According to hybrid DFT (HSE06), MgZnGa4O8 (space group F-43m, cubic) (remark: doubtful: it includes the strain energy of another functional's geometry) has a ΔH_mix relative to ZnGa2O4 (Fd-3m) and MgGa2O4 (Fd-3m) of -1.153 meV/atom.